compound & case & theory & remark & ε$_{∞}$ along a & high-frequency dielectric constant along b & optical permittivity ε$_{∞}$ along c \\
\hline
perovskite CaTiO3 & (001) film at -1% biaxial strain, space group Pm, pseudocubic axes a ≤ b & DFT-PBEsol & the same calculation in PBEsol on the r2SCAN+rVV10 structure missed its lab check & 6.24 & 6.23 & 6.05 \\
perovskite SrTiO3 with 3 Ba for Sr in 4 formula units & lowest arrangement found, (111) film clamped to the lattice of SrRuO3, space group Pm, pseudocubic axes a ≤ b ≤ c & PBEsol on r2SCAN+rVV10 geometries & this method missed its lab check; for one orientation of the dopants & 6.24 & 6.21 & 6.21 \\
Si-doped rutile TiO$_{2}$ (1 Si replacing Ti in 8 formula units) & stress-free, space group C2/m, the ideal rutile cell's axes a ≤ b & DFT-PBEsol & the same calculation in PBEsol on the r2SCAN+rVV10 structure missed its lab check & 6.61 & 6.61 & 7.98 \\
rutile TiO$_{2}$ codoped with 1 Al_Ti and 1 Ta_Ti per 8 f.u. & most energetically favorable configuration examined, (101) film epitaxially constrained to the RuO$_{2}$ lattice, symmetry P1, ideal rutile parent-cell axes & PBEsol on r2SCAN+rVV10 geometries & this method missed its lab check; for one orientation of the dopants & 6.71 & 6.51 & 7.51 \\